Computed values

Compound & Symmetry & Case & Method & Remark & Result \\
\hline
monoclinic ordered Cd$_{0.5}$Hg$_{0.5}$Se & Cm & - & rev-vdW-DF2 & doubtful: it includes the strain energy of another functional's geometry & ΔE$_f$ -0.35 eV atom⁻¹ \\
hexagonal VAl$_5$ & P6$_3$22 & - & DFT (PBEsol) & - & density of states within about 0.4 eV of the Fermi energy 0.629 states/eV per atom; spin polarization near the Fermi level -10.25 %; Voigt–Reuss–Hill shear modulus 69.32 GPa; Young's modulus E in the Hill approximation 171.9 GPa; elastic stiffness constant C$_{11}$ 188.8 GPa; elastic stiffness constant C$_{12}$ 62.97 GPa \\
Hg2Zn5Te7 & I-4m2 & - & r2SCAN meta-GGA & - & lattice constant a 4.402 Å; lattice parameter c 43.98 Å \\
scheelite gadolinium niobate & - & (101) slab, t$_{film}$ = 9.4 Å & DFT (PBEsol) & - & maximum local spin moment 6.877 Bohr magnetons \\
orthorhombic ZrPdIn$_2$ & Cmcm & (001) slab, t$_{film}$ = 13.9 Å & r2SCAN+SOC & - & density of states within about 0.2 eV of the Fermi energy 0.552 states/eV per atom \\
cubic RhBiS & P2$_1$3 & - & HSE06 hybrid DFT & - & theoretical largest gap near E$_F$ 0.934 eV; theoretical highest occupied to lowest unoccupied eigenvalue gap 0.934 eV \\
rhombohedral Ir$_3$Co & R-3m & (11-20) slab, t$_{film}$ = 4.0 Å & BEEF-vdW & doubtful: it includes the strain energy of another functional's geometry & surface energy γ 2.72 J m⁻² \\
hexagonal Zr$_3$InN$_2$ & P6$_3$/mmc & neutral Zr-on-In antisite ($\mathrm{Zr_{In}}$), 36-site supercell, all Δμ = 0 relative to the elemental phases & r2SCAN meta-GGA & - & E$_{form}$ 0.65 eV \\
monoclinic La$_3$In$_2$Ga$_2$ & C2/m & (010) slab, t$_{film}$ = 4.1 Å & HSE12 & - & density of states within about 0.2 eV of the Fermi energy 0.822 states/eV per atom \\
tetragonal VPt$_8$ & I4/mmm & - & r2SCAN meta-GGA & - & density of states within about 0.4 eV of the Fermi energy 0.977 states/eV per atom \\
tetragonal Rh$_8$Ni & I4/mmm & - & DFT (PBEsol) & - & density of states within about 0.2 eV of the Fermi energy 1.518 states/eV per atom \\
tetragonal K$_4$InBr$_5$ & I4/m & (001) slab, t$_{film}$ = 9.8 Å & HSE06 hybrid DFT & - & theoretical band gap 3.99 eV \\
cubic Cs$_2$TaBr$_6$ & Fm-3m & (110) slab, t$_{film}$ = 11.3 Å & SOGGA & doubtful: it includes the strain energy of another functional's geometry & surface energy γ 0.10 J m⁻² \\
monoclinic CaMgNbN$_3$ & C2 & - & HSE06 hybrid DFT & - & electron effective mass m* 0.58 mₑ \\
rhombohedral La$_3$Ru$_2$ & R-3c & neutral interstitial Ar atom ($\mathrm{Ar_{i}}$), supercell of 30 atoms & optB88-vdW & doubtful: the cells may differ in a second way, such as a distortion that only some of them made, so their differences needn't come from the stated change & density of states within about 0.4 eV of the Fermi energy 0.617 states/eV per atom \\
Mo2As2P & Imm2 & - & r2SCAN meta-GGA & - & density of states within about 0.4 eV of the Fermi energy 0.247 states/eV per atom; mixing energy relative to Mo$_2$P$_3$ and Mo$_2$As$_3$ in the P-6m2 structure 30.97 meV atom⁻¹ \\